compound & symmetry & theory & in-plane electron effective mass m*$_{ab}$ [mₑ] & conduction-band effective mass along c [mₑ] \\
\hline
trigonal Y$_{6}$MgSn$_{2}$S$_{14}$ & P3 & r²SCAN & 4.3 & 0.57 \\